First-principles data

In3Ga (Cmmm) (at 3 GPa) was studied in LDA, where its electronic density of states near the Fermi level (within about 0.2 eV) equals 0.405 states/eV per atom.
orthorhombic W3MoO12 (Pmm2) (+0.8% biaxial strain in the (001) plane) was studied in PBEsol, where its longest W–X distance (X = first-shell neighbor) equals 1.907 angstrom and its lattice strain Δd/d0 of the (001) planes equals -0.709 %.
Al3PAs2 (P3m1) was studied in LDA, where its formation enthalpy equals -0.51 eV/atom.
Within MACE-MPA-0 (machine-learned potential), tetragonal Sr2ZrRuO6 (I4/m) (+0.8% uniaxial strain along [001]) is found to have an E(ε) − E(0) of 0.607 meV per atom and a tension-positive uniaxial stress of 1.790 GPa.
An ultrathin sheet of GaS (on the lattice of GaSe) was studied in PBE, where its calculated direct band gap equals 1.452 eV.
Within r²SCAN, tetragonal Ti3ZrO8 (P-4m2) is found to have a volume per atom of 10.2 Å³ per atom.
Within PBE, orthorhombic InGaAs2 (Amm2) is found to have a bulk modulus B of 53 GPa.
Within PBE, monoclinic Li6LaYSb4 (P2/m) is found to have a calculated E_gap of 0.00 eV.
pentlandite Co9S8 (-0.75% biaxial strain in the (110) plane) was studied in MACE-MPA-0 (machine-learned potential), where its E(ε) − E(0) equals 1.153 meV per atom and its direction-averaged in-plane stress σip (positive for tension) equals -1.785 GPa.
tetragonal PbTi2SnO6 (P4mm) (-0.75% biaxial strain in the (110) plane) was studied in r²SCAN, where its lattice strain Δd/d0 of the (110) planes equals 0.577 %.
An ultrathin sheet of TiSnS4 was studied in PBE, where its unit-cell edge length a equals 3.549 angstrom, its lattice constant b equals 6.300 angstrom, its mean NN distance equals 2.485 angstrom, its thickness between the outermost atoms equals 2.905 angstrom, its minimum first-shell distance around Sn equals 2.551 angstrom and its longest Sn–X distance (X = first-shell neighbor) equals 2.625 angstrom.
monoclinic Li7Mn4IrO12 (C2) was studied in r²SCAN, where its hole effective mass (harmonic mean over directions) equals 3.474 m0 and its maximum site-projected spin moment equals 3.648 Bohr magnetons.
Within r²SCAN, lonsdaleite Si (+0.8% uniaxial strain along [0001]) is found to have a mean lateral strain ε_lat of -0.108 %.
Within PET-MAD-S 1.6 (machine-learned potential), B4Al2P5As (Pmm2) is found to have a volume per atom of 14.6 Å³ per atom.
Within PBEsol, MgTa2O6 (P42/mnm) (+1.6% uniaxial strain along [001], other dimensions held) is found to have a hole effective mass (harmonic mean over directions) of 1.944 m0, an E(ε) − E(0) of 3.233 meV per atom and a tension-positive uniaxial stress of 6.057 GPa.
An ultrathin sheet of InS (-1.6% uniaxial strain in its plane, at right angles to a shortest lattice vector) was studied in HSE06, where its calculated direct band gap equals 2.770 eV.